First-principles data

W2Se3S (space group Cm), +3% biaxial strain in the (100) plane, other dimensions held | GFN1-xTB (tight binding) (remark: doubtful) | electron effective mass 0.62 mₑ
monoclinic MgCdZn2Te4 (space group No. 6), ε_biax = -1.5% in the (001) plane | PBE+D3 | electron effective mass 0.10 mₑ
monoclinic Al3In2P3Sb2 (space group No. 8) | GGA-PBEsol (remark: doubtful) | electron effective mass 0.10 mₑ
tetragonal InScN2 (space group No. 115) | PW91 | electron effective mass 0.28 mₑ
rhombohedral Li2BiSbO6 (space group No. 146), +1.6% biaxial strain parallel to (0001), zero out-of-plane strain | GGA-PBEsol | electron effective mass 0.43 mₑ
monoclinic Sb4SeS5 (space group No. 11) | vdW-DF-cx | electron effective mass 0.44 mₑ
orthorhombic SnWO5 (space group No. 31) | GGA-PBEsol | electron effective mass 0.65 mₑ
CaMnO3 (space group I4/mcm) | RPBE (remark: doubtful) | electron effective mass 0.38 mₑ